Computed values

1. NH2/NH-terminated β-Si3N4(0001) with 6.0 NH2 nm⁻² and 6.0 NH nm⁻², surface N atom (bonded to H and Si, and to Si of the adsorbate; donating an H bond to N; level with the adsorbate-free surface's top heavy atom) beside the adsorbed product of the step N-SiH2Cl* + H → N-SiHCl* + H2 (earlier: SiH2Cl2 binds at N-H and loses Cl as HCl), adsorbed at a surface density of 0.67 × 10¹⁴ per cm²: r2SCAN on r2SCAN+rVV10 geometries (remark: the product may have lower forms) ground-state Bader charge of N -2.02 e, Bader charge on N in the core-hole state, including the charge of the hole -1.61 e